First-principles data

We ran r2SCAN on an O atom (bonded to 2 Ga and 1 Zn; 2.86 Å from the defect) at an O vacancy (charge 0; the missing O was bonded to 2 Ga and 1 Zn; nearest metals Ga at 1.5 Å, Ga at 1.6 Å, Zn at 1.9 Å, Ga at 3.5 Å and Zn at 3.5 Å) in non-crystalline In–Ga–Zn oxide with [In]:[Ga]:[Zn] = 1:3:2 (remark: such values missed their lab check; a learned potential made the glass) and found that its C_Q(¹⁷O) is 3.80 MHz and its EFG asymmetry parameter η is 0.73. When an O atom (bonded to 2 Ga and 2 Zn at 1.89 to 2.15 Å) in amorphous Ga-Zn oxide (Ga:Zn = 1:2) (defect-free, quenched sample 7) is calculated with r2SCAN (remark: such values missed their lab check; a learned potential made the glass), the C_Q(¹⁷O) is 4.37 MHz and the EFG asymmetry parameter η is 0.62. We ran optB88-vdW//rev-vdW-DF2 on HCl* → Cl* + H* on Si-terminated NbSi<sub>2</sub>(10-12) with 13.7 F/nm² precoverage (simulation cell of 1.53 nm² in the surface plane) (remark: the same calculation in rev-vdW-DF2 missed its lab check on clean surfaces' barriers; the surface itself rearranges; the layer rearranges into a higher form than its reference, and a lower one may exist; may include a further rebuilding of the surface; the clean surface was searched harder than the layer; the clean surface's value is doubtful) and found that its transition-state destabilisation relative to the clean surface, both energies referenced to the gas (positive = less stable) is 0.22 eV. When the ligand transfer F* + Al(C2H5)3 → C2H5* + AlF(C2H5)2, which hands C2H5 to a top Al atom (originally bonded to 6 F) on α-AlF<sub>3</sub>(01-12), six-coordinated site (lateral cell area of 1.92 nm²) is calculated with ωB97M-V//r²SCAN+rVV10 (remark: not checked against measurements), the E(most strongly bound state found) − E(separated reactants) is -2.22 eV. We ran HSE06 on r²SCAN geometries on an O atom (bonded to 3 In; 2.77 Å from the defect) at an O vacancy with one H 4.3 Å away (charge -1; as H on metal; the missing O was bonded to 2 In and 1 Ga; the metals nearest to the vacant site are In at 1.8 Å, In at 2.0 Å, In at 2.2 Å, In at 2.3 Å and In at 3.8 Å) in a-In-Ga-O (cation ratio In:Ga = 2:1) (remark: such values missed their lab check; a learned potential made the glass; it may ionize in a larger cell; metals trap two of the electrons, and in HSE06 such forms are almost never as stable as charge +1) and found that its C_Q(¹⁷O) is 5.37 MHz. We ran ωB97M-V//r²SCAN+rVV10 on the reaction H2 → H* + H* (dissociative adsorption) on bare monoclinic WO<sub>3</sub>(001) (1.08 nm² slab cell) (remark: not checked against measurements) and found that its ΔE<sub>ads</sub> before reaction (negative if bound) is -0.19 eV and its reaction energy relative to the separated reactants is 0.91 eV. We ran r2SCAN on a freestanding nanowire (growth direction [10-10], diameter 1.02 nm) of hexagonal Ti (P6<sub>3</sub>/mmc) (longitudinal transport at 300 K, 24 atoms per period) (remark: not checked against measurements; magnetic here, unlike the bulk, perhaps spuriously; a lower magnetic state may have been missed) and found that its ballistic conductance for a Fermi level shift of -0.2 eV is 4.82 G₀, its ballistic conductance for a Fermi level shift of -0.1 eV is 3.37 G₀, its ballistic conductance for a Fermi level shift of +0.1 eV is 2.35 G₀ and its ballistic conductance for a Fermi level shift of +0.2 eV is 2.28 G₀. When a Zn atom (bonded to 5 O at 1.91 to 2.28 Å) in amorphous Ga-Zn oxide (Ga:Zn = 1:1) (defect-free, quenched sample 4) is calculated with HSE06 on r²SCAN geometries (remark: such values missed their lab check; a learned potential made the glass), the ⁶⁷Zn quadrupole coupling C_Q (eQV_zz/h) is 34.9 MHz.